Relaxed structures from a DFT study of SiH2I2 adsorbed on Si-terminated CoSi2(111) precovered with 5.4 Co per nm²

They can include metastable forms and reference structures, such as a clean host or a free molecule. Learned potentials proposed many of the starting structures, and made any amorphous part.

A slab (Co42H2I2Si73), relaxed in rev-vdW-DF2 with the first 54 atoms held:
119
Lattice="11.3475 0 0 -5.6737 9.8272 0 0 0 27.5" pbc="T T F"
Si 0 2.184 6
Si 3.783 2.184 6
Si 7.565 2.184 6
Si -1.891 5.46 6
Si 1.891 5.46 6
Si 5.674 5.46 6
Si -3.782 8.735 6
Si 0 8.735 6
Si 3.783 8.735 6
Co 1.891 1.092 6.772
Co 5.674 1.092 6.772
Co 9.456 1.092 6.772
Co 0 4.368 6.772
Co 3.783 4.368 6.772
Co 7.565 4.368 6.772
Co -1.891 7.643 6.772
Co 1.891 7.643 6.772
Co 5.674 7.643 6.772
Si 0 0 7.544
Si 3.783 0 7.544
Si 7.565 0 7.544
Si -1.891 3.276 7.544
Si 1.891 3.276 7.544
Si 5.674 3.276 7.544
Si -3.783 6.552 7.544
Si 0 6.552 7.544
Si 3.783 6.552 7.544
Si 1.891 1.092 9.088
Si 5.674 1.092 9.088
Si 9.456 1.092 9.088
Si 0 4.368 9.088
Si 3.783 4.368 9.088
Si 7.565 4.368 9.088
Si -1.891 7.643 9.088
Si 1.891 7.643 9.088
Si 5.674 7.643 9.088
Co 0 0 9.861
Co 3.783 0 9.861
Co 7.565 0 9.861
Co -1.891 3.276 9.861
Co 1.891 3.276 9.861
Co 5.674 3.276 9.861
Co -3.783 6.552 9.861
Co 0 6.552 9.861
Co 3.783 6.552 9.861
Si 0 2.184 10.633
Si 3.783 2.184 10.633
Si 7.565 2.184 10.633
Si -1.891 5.46 10.633
Si 1.891 5.46 10.633
Si 5.674 5.46 10.633
Si -3.782 8.735 10.633
Si 0 8.735 10.633
Si 3.783 8.735 10.633
Si 1.912 3.249 12.171
Si -1.876 3.266 12.191
Si 5.696 3.267 12.193
Si -3.764 6.536 12.19
Si 0.019 6.535 12.178
Si 3.817 6.53 12.178
Si -5.647 9.821 12.169
Si -1.882 9.821 12.173
Si 1.913 9.823 12.178
Co 1.916 5.425 12.922
Co -0.001 8.737 12.929
Co 3.817 8.726 12.921
Co 0.019 2.172 12.958
Co 3.796 2.169 12.959
Co 7.578 2.173 12.969
Co -1.876 5.453 12.963
Co 5.695 5.45 12.977
Co -3.767 8.729 12.953
Si 9.466 1.082 13.741
Si 0.009 4.36 13.739
Si 7.583 4.357 13.746
Si 1.909 7.637 13.661
Si 1.9 1.085 13.76
Si 5.694 1.088 13.762
Si 3.809 4.361 13.759
Si -1.877 7.628 13.753
Si 5.688 7.63 13.763
Si 0.051 2.146 15.21
Si 3.762 2.157 15.194
Si 1.925 5.485 15.16
Si 0.039 8.714 15.174
Si 3.799 8.719 15.182
Si -3.756 8.766 15.181
Si 7.588 2.149 15.281
Si -1.855 5.456 15.269
Si 5.673 5.465 15.288
Co 1.938 7.653 15.929
Co 0.071 4.354 16.05
Co 5.683 1.045 16.099
Co 9.516 1.029 16.058
Co 1.906 1.097 16.099
Co 3.771 4.369 16.1
Co 7.59 4.361 16.068
Co -1.85 7.659 16.087
Co 5.66 7.677 16.107
Si -0.041 6.497 16.722
Si 7.586 0.073 16.779
Si -1.893 3.282 16.762
Si 5.734 3.286 16.79
Si 3.856 6.522 16.775
Si 7.589 6.507 16.797
Si 1.91 3.325 17.207
Si -1.808 9.776 17.187
Si 5.567 9.782 17.263
Co 3.85 2.196 17.391
Co -3.79 8.707 17.363
Co -0.027 2.234 17.487
Co 1.905 5.58 17.469
Co 0.161 8.637 17.492
Co 3.602 8.678 17.643
I 1.719 7.453 19.29
Si 3.936 9.639 19.684
I -0.138 1.877 20.009
H 8.393 0.511 20.216
H 4.456 8.781 20.801

A slab (Co42H2I2Si73), relaxed in rev-vdW-DF2 with the first 54 atoms held:
119
Lattice="11.3475 0 0 -5.6737 9.8272 0 0 0 27.5" pbc="T T F"
Si 0 2.184 6
Si 3.783 2.184 6
Si 7.565 2.184 6
Si -1.891 5.46 6
Si 1.891 5.46 6
Si 5.674 5.46 6
Si -3.782 8.735 6
Si 0 8.735 6
Si 3.783 8.735 6
Co 1.891 1.092 6.772
Co 5.674 1.092 6.772
Co 9.456 1.092 6.772
Co 0 4.368 6.772
Co 3.783 4.368 6.772
Co 7.565 4.368 6.772
Co -1.891 7.643 6.772
Co 1.891 7.643 6.772
Co 5.674 7.643 6.772
Si 0 0 7.544
Si 3.783 0 7.544
Si 7.565 0 7.544
Si -1.891 3.276 7.544
Si 1.891 3.276 7.544
Si 5.674 3.276 7.544
Si -3.783 6.552 7.544
Si 0 6.552 7.544
Si 3.783 6.552 7.544
Si 1.891 1.092 9.088
Si 5.674 1.092 9.088
Si 9.456 1.092 9.088
Si 0 4.368 9.088
Si 3.783 4.368 9.088
Si 7.565 4.368 9.088
Si -1.891 7.643 9.088
Si 1.891 7.643 9.088
Si 5.674 7.643 9.088
Co 0 0 9.861
Co 3.783 0 9.861
Co 7.565 0 9.861
Co -1.891 3.276 9.861
Co 1.891 3.276 9.861
Co 5.674 3.276 9.861
Co -3.783 6.552 9.861
Co 0 6.552 9.861
Co 3.783 6.552 9.861
Si 0 2.184 10.633
Si 3.783 2.184 10.633
Si 7.565 2.184 10.633
Si -1.891 5.46 10.633
Si 1.891 5.46 10.633
Si 5.674 5.46 10.633
Si -3.782 8.735 10.633
Si 0 8.735 10.633
Si 3.783 8.735 10.633
Si -1.86 3.266 12.188
Si 1.915 3.258 12.172
Si 5.703 3.267 12.191
Si -3.76 6.54 12.195
Si 0.016 6.528 12.178
Si 3.805 6.535 12.179
Si -5.64 9.823 12.175
Si -1.874 9.818 12.175
Si 1.916 9.818 12.176
Co 3.801 2.18 12.948
Co 7.597 2.175 12.948
Co 1.908 5.431 12.936
Co 0.014 8.719 12.925
Co 3.819 8.731 12.927
Co 0.032 2.176 12.961
Co -1.871 5.444 12.961
Co 5.685 5.45 12.959
Co -3.765 8.735 12.97
Si 5.698 1.084 13.719
Si 7.577 4.363 13.741
Si -1.876 7.625 13.75
Si 1.908 7.634 13.704
Si 1.926 1.092 13.769
Si 9.467 1.089 13.751
Si 0.001 4.371 13.769
Si 3.807 4.359 13.758
Si 5.699 7.621 13.751
Si 0.039 2.167 15.187
Si 3.797 2.17 15.216
Si 1.9 5.487 15.168
Si 0.043 8.702 15.175
Si 3.783 8.711 15.153
Si -3.769 8.785 15.22
Si 7.594 2.15 15.255
Si -1.852 5.461 15.281
Si 5.661 5.459 15.28
Co 5.69 1.052 16.009
Co 1.913 7.644 16.011
Co 1.948 1.135 16.12
Co 9.47 1.07 16.081
Co 3.755 4.343 16.083
Co 0.034 4.375 16.115
Co 7.573 4.357 16.056
Co -1.852 7.65 16.06
Co 5.685 7.644 16.066
Si 5.726 3.269 16.725
Si 7.575 0.037 16.826
Si 9.406 3.301 16.8
Si 3.849 6.519 16.842
Si 7.582 6.477 16.81
Si -0.027 6.542 16.855
Si 3.82 0 17.037
Si -5.61 9.818 17.051
Si 1.959 3.245 17.311
Co -0.049 2.228 17.374
Co 1.907 5.495 17.4
Co 3.783 8.722 17.378
Co -3.735 8.619 17.483
Co 0.074 8.713 17.513
Co 3.922 2.202 17.6
H 4.713 2.808 18.75
Si 3.753 1.341 19.58
I -3.797 9.334 19.948
I 0.072 9.478 19.98
H 3.699 1.98 20.935

A slab (Co42H2I2Si73), relaxed in rev-vdW-DF2 with the first 54 atoms held:
119
Lattice="11.3475 0 0 -5.6737 9.8272 0 0 0 27.5" pbc="T T F"
Si 0 2.184 6
Si 3.783 2.184 6
Si 7.565 2.184 6
Si -1.891 5.46 6
Si 1.891 5.46 6
Si 5.674 5.46 6
Si -3.782 8.735 6
Si 0 8.735 6
Si 3.783 8.735 6
Co 1.891 1.092 6.772
Co 5.674 1.092 6.772
Co 9.456 1.092 6.772
Co 0 4.368 6.772
Co 3.783 4.368 6.772
Co 7.565 4.368 6.772
Co -1.891 7.643 6.772
Co 1.891 7.643 6.772
Co 5.674 7.643 6.772
Si 0 0 7.544
Si 3.783 0 7.544
Si 7.565 0 7.544
Si -1.891 3.276 7.544
Si 1.891 3.276 7.544
Si 5.674 3.276 7.544
Si -3.783 6.552 7.544
Si 0 6.552 7.544
Si 3.783 6.552 7.544
Si 1.891 1.092 9.088
Si 5.674 1.092 9.088
Si 9.456 1.092 9.088
Si 0 4.368 9.088
Si 3.783 4.368 9.088
Si 7.565 4.368 9.088
Si -1.891 7.643 9.088
Si 1.891 7.643 9.088
Si 5.674 7.643 9.088
Co 0 0 9.861
Co 3.783 0 9.861
Co 7.565 0 9.861
Co -1.891 3.276 9.861
Co 1.891 3.276 9.861
Co 5.674 3.276 9.861
Co -3.783 6.552 9.861
Co 0 6.552 9.861
Co 3.783 6.552 9.861
Si 0 2.184 10.633
Si 3.783 2.184 10.633
Si 7.565 2.184 10.633
Si -1.891 5.46 10.633
Si 1.891 5.46 10.633
Si 5.674 5.46 10.633
Si -3.782 8.735 10.633
Si 0 8.735 10.633
Si 3.783 8.735 10.633
Si -1.866 3.262 12.191
Si 1.915 3.256 12.173
Si 5.702 3.264 12.191
Si -3.756 6.542 12.191
Si 0.016 6.539 12.178
Si 3.809 6.537 12.179
Si -5.64 9.819 12.172
Si -1.878 9.822 12.172
Si 1.913 9.814 12.177
Co 1.908 5.439 12.929
Co 0.003 8.733 12.93
Co 3.821 8.735 12.93
Co 0.03 2.165 12.958
Co 3.802 2.172 12.955
Co 7.589 2.163 12.959
Co -1.869 5.451 12.96
Co 5.696 5.454 12.957
Co -3.763 8.734 12.963
Si 3.806 4.36 13.737
Si 7.583 4.355 13.727
Si 1.909 7.633 13.696
Si 1.927 1.089 13.777
Si 5.693 1.091 13.755
Si 9.466 1.089 13.758
Si 0.01 4.364 13.751
Si -1.877 7.622 13.762
Si 5.693 7.621 13.76
Si 0.057 2.144 15.184
Si 3.79 2.167 15.224
Si 1.912 5.476 15.181
Si 0.044 8.699 15.159
Si 3.782 8.711 15.161
Si -3.773 8.752 15.192
Si 7.582 2.134 15.273
Si -1.841 5.46 15.273
Si 5.668 5.456 15.275
Co 3.757 4.347 16.043
Co 7.593 4.345 16.027
Co 1.919 7.63 15.991
Co 1.96 1.081 16.135
Co 5.665 1.053 16.078
Co 9.477 1.055 16.088
Co 0.053 4.364 16.077
Co -1.857 7.628 16.099
Co 5.676 7.635 16.093
Si 7.578 0.042 16.848
Si 5.737 3.295 16.758
Si 9.431 3.291 16.782
Si -0.018 6.508 16.835
Si 3.842 6.497 16.838
Si 7.569 6.466 16.788
Si -5.643 9.804 17.108
Si 3.823 0.051 17.245
Si 1.956 3.292 17.174
Co -0.021 2.221 17.365
Co -3.726 8.64 17.384
Co 0.055 8.691 17.386
Co 3.756 8.691 17.397
Co 1.899 5.547 17.509
Co 3.915 2.285 17.601
H 4.018 1.316 18.762
Si 3.994 3.222 19.58
I 2.158 5.093 20.011
I 6.091 4.531 20.111
H 3.776 2.516 20.881

A slab (Co42H2I2Si73), relaxed in rev-vdW-DF2 with the first 54 atoms held:
119
Lattice="11.3475 0 0 -5.6737 9.8272 0 0 0 27.5" pbc="T T F"
Si 0 2.184 6
Si 3.783 2.184 6
Si 7.565 2.184 6
Si -1.891 5.46 6
Si 1.891 5.46 6
Si 5.674 5.46 6
Si -3.782 8.735 6
Si 0 8.735 6
Si 3.783 8.735 6
Co 1.891 1.092 6.772
Co 5.674 1.092 6.772
Co 9.456 1.092 6.772
Co 0 4.368 6.772
Co 3.783 4.368 6.772
Co 7.565 4.368 6.772
Co -1.891 7.643 6.772
Co 1.891 7.643 6.772
Co 5.674 7.643 6.772
Si 0 0 7.544
Si 3.783 0 7.544
Si 7.565 0 7.544
Si -1.891 3.276 7.544
Si 1.891 3.276 7.544
Si 5.674 3.276 7.544
Si -3.783 6.552 7.544
Si 0 6.552 7.544
Si 3.783 6.552 7.544
Si 1.891 1.092 9.088
Si 5.674 1.092 9.088
Si 9.456 1.092 9.088
Si 0 4.368 9.088
Si 3.783 4.368 9.088
Si 7.565 4.368 9.088
Si -1.891 7.643 9.088
Si 1.891 7.643 9.088
Si 5.674 7.643 9.088
Co 0 0 9.861
Co 3.783 0 9.861
Co 7.565 0 9.861
Co -1.891 3.276 9.861
Co 1.891 3.276 9.861
Co 5.674 3.276 9.861
Co -3.783 6.552 9.861
Co 0 6.552 9.861
Co 3.783 6.552 9.861
Si 0 2.184 10.633
Si 3.783 2.184 10.633
Si 7.565 2.184 10.633
Si -1.891 5.46 10.633
Si 1.891 5.46 10.633
Si 5.674 5.46 10.633
Si -3.782 8.735 10.633
Si 0 8.735 10.633
Si 3.783 8.735 10.633
Si -1.869 3.26 12.192
Si 1.92 3.251 12.176
Si 5.694 3.26 12.19
Si -3.761 6.535 12.193
Si 0.022 6.533 12.179
Si 3.809 6.524 12.177
Si -5.647 9.816 12.173
Si -1.873 9.821 12.175
Si 1.912 9.821 12.178
Co 1.913 5.428 12.935
Co 0.01 8.729 12.928
Co 3.802 8.718 12.919
Co 0.031 2.174 12.959
Co 3.8 2.167 12.961
Co 7.579 2.175 12.956
Co -1.867 5.446 12.954
Co 5.691 5.439 12.963
Co -3.758 8.732 12.958
Si 9.47 1.081 13.726
Si 7.586 4.359 13.745
Si -1.879 7.622 13.74
Si 1.909 7.63 13.708
Si 5.689 7.627 13.731
Si 1.906 1.08 13.771
Si 5.699 1.088 13.76
Si 0.007 4.355 13.755
Si 3.811 4.354 13.767
Si 0.042 2.154 15.219
Si 3.793 2.154 15.198
Si 1.926 5.474 15.165
Si -3.781 8.747 15.212
Si 0.048 8.715 15.154
Si 3.768 8.697 15.176
Si 7.587 2.144 15.268
Si -1.84 5.46 15.265
Si 5.663 5.461 15.281
Co 9.491 1.044 16.019
Co -1.862 7.645 16.05
Co 1.915 7.63 16.019
Co 5.656 7.664 16.036
Co 1.908 1.08 16.114
Co 5.712 1.065 16.099
Co 0.042 4.349 16.077
Co 3.794 4.373 16.111
Co 7.597 4.357 16.058
Si 9.445 3.277 16.747
Si 7.572 6.507 16.724
Si 7.608 0.011 16.826
Si 5.752 3.297 16.798
Si -0.031 6.511 16.832
Si 3.846 6.534 16.895
Si -5.654 9.798 17.044
Si -1.878 9.821 17.146
Si 1.883 3.249 17.169
Co 3.86 2.217 17.397
Co 1.898 5.474 17.395
Co 0.029 8.696 17.38
Co -0.073 2.196 17.524
Co -3.734 8.631 17.499
Co 3.777 8.699 17.566
H 2.86 8.966 18.756
Si 4.554 8.985 19.573
I -4.313 8.19 19.942
I -0.69 1.729 19.975
H 4.003 8.618 20.918

A slab (Co42H2I2Si73), relaxed in rev-vdW-DF2 with the first 54 atoms held:
119
Lattice="11.3475 0 0 -5.6737 9.8272 0 0 0 27.5" pbc="T T F"
Si 0 2.184 6
Si 3.783 2.184 6
Si 7.565 2.184 6
Si -1.891 5.46 6
Si 1.891 5.46 6
Si 5.674 5.46 6
Si -3.782 8.735 6
Si 0 8.735 6
Si 3.783 8.735 6
Co 1.891 1.092 6.772
Co 5.674 1.092 6.772
Co 9.456 1.092 6.772
Co 0 4.368 6.772
Co 3.783 4.368 6.772
Co 7.565 4.368 6.772
Co -1.891 7.643 6.772
Co 1.891 7.643 6.772
Co 5.674 7.643 6.772
Si 0 0 7.544
Si 3.783 0 7.544
Si 7.565 0 7.544
Si -1.891 3.276 7.544
Si 1.891 3.276 7.544
Si 5.674 3.276 7.544
Si -3.783 6.552 7.544
Si 0 6.552 7.544
Si 3.783 6.552 7.544
Si 1.891 1.092 9.088
Si 5.674 1.092 9.088
Si 9.456 1.092 9.088
Si 0 4.368 9.088
Si 3.783 4.368 9.088
Si 7.565 4.368 9.088
Si -1.891 7.643 9.088
Si 1.891 7.643 9.088
Si 5.674 7.643 9.088
Co 0 0 9.861
Co 3.783 0 9.861
Co 7.565 0 9.861
Co -1.891 3.276 9.861
Co 1.891 3.276 9.861
Co 5.674 3.276 9.861
Co -3.783 6.552 9.861
Co 0 6.552 9.861
Co 3.783 6.552 9.861
Si 0 2.184 10.633
Si 3.783 2.184 10.633
Si 7.565 2.184 10.633
Si -1.891 5.46 10.633
Si 1.891 5.46 10.633
Si 5.674 5.46 10.633
Si -3.782 8.735 10.633
Si 0 8.735 10.633
Si 3.783 8.735 10.633
Si -1.865 3.264 12.191
Si 1.915 3.255 12.172
Si 5.705 3.267 12.194
Si -3.765 6.547 12.187
Si 0.018 6.539 12.176
Si 3.815 6.549 12.178
Si -5.648 9.816 12.173
Si -1.876 9.814 12.175
Si 1.915 9.818 12.179
Co 1.92 5.448 12.917
Co -1.881 5.461 12.945
Co 0.01 8.725 12.937
Co 3.812 8.74 12.947
Co 0.027 2.157 12.961
Co 3.803 2.165 12.952
Co 7.597 2.168 12.966
Co 5.696 5.462 12.956
Co -3.769 8.731 12.961
Si 5.705 1.088 13.74
Si 0.009 4.363 13.693
Si 3.81 4.357 13.734
Si 7.579 4.359 13.737
Si 1.911 7.632 13.718
Si 1.917 1.086 13.774
Si 9.474 1.096 13.78
Si -1.88 7.627 13.759
Si 5.685 7.627 13.772
Si 0.049 2.151 15.218
Si 3.806 2.151 15.209
Si 1.917 5.479 15.162
Si -3.776 8.736 15.19
Si 0.047 8.708 15.166
Si 3.774 8.712 15.182
Si 7.594 2.143 15.285
Si -1.865 5.47 15.255
Si 5.669 5.484 15.272
Co 0.028 4.372 15.962
Co 3.787 4.371 16.041
Co 7.581 4.364 16.048
Co 1.917 7.607 16.037
Co 1.929 1.07 16.13
Co 5.689 1.057 16.056
Co 9.513 1.077 16.125
Co -1.87 7.64 16.099
Co 5.665 7.647 16.115
Si 7.59 0.034 16.849
Si 5.738 3.311 16.753
Si 9.412 3.298 16.774
Si -0.032 6.512 16.809
Si 7.57 6.479 16.798
Si 1.989 3.224 16.884
Si 3.809 6.484 16.908
Si 3.812 0.013 17.163
Si 0.022 0.072 17.224
Co -3.772 8.656 17.389
Co 0.051 8.686 17.391
Co 3.787 8.699 17.41
Co -0.029 2.353 17.503
Co 1.818 5.42 17.473
Co 3.935 2.229 17.552
H 4.663 1.793 18.825
Si 3.338 2.808 19.545
I 0.739 3.929 19.516
I 4.566 4.689 20.625
H 2.97 1.914 20.688
